compound & space group & system & experimental value & method & remark & result \\
\hline
CaTl2I4 & C2/m & - & - & HSE06 hybrid DFT & - & calculated direct gap E$_{g}$,dir 3.892 eV; hole effective mass m$_{h}$* harmonically averaged over directions 1.559 m_e \\
MnPtGa$_{2}$ & P4/mmm & - & - & GGA-PBEsol & not the ground state & elastic stiffness coefficient c$_{12}$ 62.84 GPa; elastic stiffness coefficient c$_{13}$ 134.1 GPa; elastic stiffness coefficient c$_{33}$ 196.1 GPa; elastic stiffness coefficient c$_{44}$ 48.26 GPa; maximum local spin moment 2.324 Bohr magnetons; magnetocrystalline anisotropy energy (positive for an easy axis) 0.213 meV per atom \\
C$_{5}$N$_{4}$ & R3c & - & - & DD-r2SCANH & - & calculated direct gap E$_{g}$,dir 10.12 eV \\
SrAlB$_{2}$O$_{6}$ & R-3 & at 4 GPa & - & MACE-MPA-0 (machine-learned potential) & - & volume per atom 11 Å3/atom \\
MoFeGa & I4mm & - & - & HSE06 hybrid DFT & doubtful & D(E) averaged from about 0.2 eV below to about 0.2 eV above E$_{F}$ 0.509 states/eV per atom; mean carrier speed at the Fermi energy 4.286 10⁵ m/s; G$_{H}$ 110.1 GPa; Young's modulus (Voigt–Reuss–Hill average) 285.1 GPa; elastic stiffness coefficient c$_{11}$ 363.1 GPa; elastic stiffness coefficient c$_{12}$ 157.8 GPa \\
PdSiSe$_{3}$ & C2/m & ε_[100] = +2%, uniaxial & - & GGA-PBEsol & - & calculated direct gap E$_{g}$,dir 1.170 eV \\
Sc$_{5}$AgS$_{8}$ & F-43m & - & - & GGA-PBEsol & - & hole effective mass m$_{h}$* harmonically averaged over directions 0.807 m_e; G$_{H}$ 20.45 GPa; Young's modulus (Voigt–Reuss–Hill average) 56.45 GPa; elastic stiffness coefficient c$_{11}$ 96.59 GPa; elastic stiffness coefficient c$_{12}$ 69.34 GPa \\
Pt$_{2}$Ni$_{3}$Al$_{5}$ & C2/m & +1.5% (001) biaxial strain & - & GGA-PBEsol & - & calculated band gap 0.0 eV \\
Co$_{4}$Ni$_{3}$Pd & P-6m2 & - & - & OFR2 & - & magnetization M 1.2 μ_B/atom \\
ZrPd2In5 & I4/mmm & - & - & rMS-RPBEl & - & D(E) averaged from about 0.2 eV below to about 0.2 eV above E$_{F}$ 0.257 states/eV per atom \\
C$_{18}$H$_{10}$Te$_{4}$ & P-1 & at 4.5 GPa & - & r2SCAN+D3(BJ) & without LO-TO splitting & highest phonon wavenumber at q = 0 (without LO–TO splitting) 3271 1/cm \\
CsZnP & P-6m2 & - & - & DFT-LDA & - & elastic stiffness coefficient c$_{13}$ 12.72 GPa; elastic stiffness coefficient c$_{33}$ 69.85 GPa; elastic stiffness coefficient c$_{44}$ 17.16 GPa; ν$_{H}$ 0.241; longitudinal wave velocity of the polycrystalline aggregate 4.056 km s⁻¹; polycrystalline shear wave velocity 2.368 km s⁻¹ \\
C$_{6}$H$_{10}$Br$_{2}$HgN$_{2}$S$_{4}$ & P-1 & at 3 GPa & - & HSE06+D3 & - & calculated direct gap E$_{g}$,dir 3.986 eV \\
MgCdZnHgS$_{4}$ & I-4 & - & - & GGA-PBEsol & - & formation energy per atom -0.8 eV/atom \\
SnSiN$_{2}$ & P-6m2 & - & - & DFT-LDA & - & frequency of the lowest Γ-point optical mode (negative values denote imaginary frequencies) -404.8 1/cm \\
C$_{8}$H$_{4}$Br$_{2}$O$_{2}$ & C2/c & - & - & rev-vdW-DF2 & doubtful: it includes the strain energy of another functional's geometry & formation energy per atom -0.1 eV/atom \\
Nb$_{3}$Ru$_{2}$Mo$_{3}$ & Immm & - & - & GGA-PBEsol & - & frequency of the lowest Γ-point optical mode (negative values denote imaginary frequencies) 59.50 1/cm \\
Ag$_{2}$InGaO$_{4}$ & P-3m1 & - & - & SevenNet-0 (machine-learned potential) & without LO-TO splitting & highest phonon wavenumber at q = 0 (without LO–TO splitting) 628 1/cm \\
SnZn4Se4Te & R3m & - & - & DFT-LDA & - & calculated band gap 0.0 eV \\
cinnabar-type mercury(II) selenide & - & under +1.2% shear between [11-20] and [1-100] & unstrained HgSe (F-43m): refractive index = 3.46 (at 589 nm) & rev-vdW-DF2 & - & strong-absorption onset (α = 10 μm⁻¹) 1.745 eV; R(589 nm) 49.10 %; RI at 589 nm 4.894; optical extinction coefficient at a wavelength of 589 nm 1.929; RI at 193 nm 1.189; optical extinction coefficient at a wavelength of 193 nm 1.520 \\
Ru$_{2}$PdNiSiGe$_{3}$ & Cm & - & - & PET-OMat-S (machine-learned potential) & - & formation energy per atom -0.3 eV/atom \\
Sc$_{2}$OsNi & P4/mmm & - & - & HSE06 hybrid DFT & - & compression modulus 136 GPa \\
Ni$_{2}$AgCu$_{3}$ & P4/mmm & - & - & r2SCAN+rVV10 & - & formation energy per atom 0.1 eV/atom \\
Lu$_{2}$Fe$_{17}$ & R-3m & - & - & MACE-MPA-0 (machine-learned potential) & - & frequency of the lowest Γ-point optical mode (negative values denote imaginary frequencies) 66.01 1/cm \\